| Compound | Case | Functional | Remark | Energy of reaction for ligand uptake [eV] |
|---|---|---|---|---|
| HfF4(100) with one added HfF4 unit | reaction HfH3* + F* + H2(g) → HfH4* + HF(g) at the added Hf atom (originally bonded to 6 F), 1.52 nm² cell | rev-vdW-DF2//r2SCAN+rVV10 | not checked against measurements | 1.20 |
| α-AlF3(01-12) at its fivefold-coordinated site | reaction Al(CF3COO)2* + F* + CF3COOH(g) → Al(CF3COO)3* + HF(g) at a top Al atom (originally bonded to 5 F), 1.92 nm² surface cell | ωB97M-V//r2SCAN+rVV10 | not checked against measurements; a state may be metastable | 0.95 |
| m-ZrO2(-111) fluorinated to 18.0 F per nm² | reaction Zr(HCOO)* + F* + HCOOH(g) → Zr(HCOO)2* + HF(g) at a top Zr atom (originally bonded to 6 F; already out on the surface, 6.4 Å from its lattice site), on a reconstructed surface, cell area 1.33 nm² | ωB97M-V//r2SCAN+rVV10 | not checked against measurements; includes a rearrangement of the surface; the surface has many rebuilt forms, and lower ones may exist; the surface is metastable, as it has a lower form | -0.44 |
| β-ZrF4(100) with one added ZrF4 unit | reaction Zr(CH3COO)2* + F* + CH3COOH(g) → Zr(CH3COO)3* + HF(g) at the added Zr atom (originally bonded to 6 F), 1.54 nm² cell | rev-vdW-DF2//r2SCAN+rVV10 | not checked against measurements; crowded by its periodic images | -0.35 |